Computed values

Formula, Symmetry, Method, Remark, Result
ZrSnS3, Pnma, r2SCAN+SOC, "The undoped crystal's own electrons and holes change the coefficient by 10 μV/K or more up to 10¹⁸ per cm³ at 900 K, and the second set's often at heavier doping and lower temperature too. Those values hang on the gap, and on giving electrons and holes the same relaxation time. r2SCAN usually makes a gap too narrow. HSE06 gives these bands a gap of 1.52 eV", intrinsic carrier concentration at 600 K 2.8e+15 cm^-3; intrinsic carrier concentration at 900 K 2.1e+17 cm^-3
ScAgCa₂Te₄, P2/m, r2SCAN+SOC, "The undoped crystal's own electrons and holes change the coefficient by 10 μV/K or more up to 10¹⁹ per cm³ at 600 K and up to 10²⁰ at 900 K, and the second set's often at heavier doping and lower temperature too. Those values, of which some even have their sign reversed, hang on the gap, and on giving electrons and holes the same relaxation time. r2SCAN usually makes a gap too narrow. HSE06 gives these bands a gap of 0.77 eV", intrinsic carrier concentration at 300 K 3.5e+16 cm^-3; intrinsic carrier concentration at 600 K 2.4e+18 cm^-3; intrinsic carrier concentration at 900 K 1.4e+19 cm^-3
As2TeSe2, C2/m, r2SCAN+SOC, "The undoped crystal's own electrons and holes change the coefficient by 10 μV/K or more up to 10¹⁸ per cm³ at 600 K and up to 10¹⁹ at 900 K, and the second set's often at heavier doping and lower temperature too. Those values, of which some even have their sign reversed, hang on the gap, and on giving electrons and holes the same relaxation time. r2SCAN usually makes a gap too narrow. HSE06 gives these bands a gap of 0.91 eV", intrinsic carrier concentration at 600 K 9.8e+16 cm^-3; intrinsic carrier concentration at 900 K 2e+18 cm^-3
Ag₂Te₂O₇, Imma, HSE06+SOC, -, intrinsic carrier concentration at 600 K 4.1e+17 cm^-3; intrinsic carrier concentration at 900 K 5.8e+18 cm^-3